InGaAl2N4 (010) [C2/m] (t_film = 6.0 Å) was studied in hybrid DFT (HSE06), where its IP equals 5.1 eV.
Within hybrid DFT (HSE06), Cs2PbF6 [P-3m1] is found to have a computed largest gap near EF of 5.799 eV and a computed energy separation between the highest filled and lowest empty states of 5.799 eV.
Within DFT (PBEsol), a neutral vacant strontium site (7-fold site) in Sr8In2P [P-1] (pure-element reservoirs, 33-atom supercell) is found to have a formation enthalpy of 1.5 eV.
Within DFT (PBEsol), TaCo2B4 [Immm] is found to have an incompressibility of 317 GPa.